GGA-PBE gives monoclinic Zr4CoNi3Si4 [Pm] a mean bond length between the Zr site and its 11 nearest neighbours of 2.857 Å.